Simulation summary

1. MgZnSe2 [P3m1]: PET-MAD-S 1.6 (machine-learned potential) lowest optical phonon at the zone centre (negative if imaginary) 57.10 cm⁻¹, mean lattice thermal conductivity at 300 K 15.09 W/(m K), lattice thermal conductivity across the c axis at 300 K 15.80 W/(m K), lattice thermal conductivity along the c axis at 300 K 13.67 W/(m K), mean lattice thermal conductivity at 300 K with a single isotope of each element 16.22 W/(m K)
2. tetragonal InLu3Ru2 [P4/mmm]: PET-MAD-S 1.6 (machine-learned potential) highest zone-centre vibration of the computed cell 181.7 cm⁻¹
3. SrCaAl4O8 [F-43m]: HSE06 hybrid DFT computed smallest direct gap 5.795 eV
4. Pd2CuSn [I4/mmm], -4.5% biaxial strain in the (010) plane: DFT-LDA density of states within about 0.2 eV of the Fermi level 0.332 states/eV per atom, mean Fermi velocity 9.227 10⁵ m/s
5. trigonal Cd3Hg3S4Se2 [P3m1]: DFT (PBEsol) lowest optical phonon at the zone centre (negative if imaginary) 18.45 cm⁻¹
6. Ti2ZnGa3 [R-3m]: PBEsol+DMFT largest lasting moment of a d shell in the paramagnet 0.241 μB, largest instantaneous moment of a d shell 1.671 μB, mass enhancement of the quasiparticles 1.238
7. tetragonal OSSb [I4/mmm], +2% uniaxial strain along [110], other dimensions held: r2SCAN meta-GGA density of states within about 0.2 eV of the Fermi level 0.075 states/eV per atom, energy relative to the unstrained cell 4.407 meV/atom, uniaxial stress, positive in tension 3.934 GPa
8. monoclinic Cd2PbSeTe2 [Cm], +1.5% uniaxial strain along [010]: r2SCAN meta-GGA volume 37 Å³/atom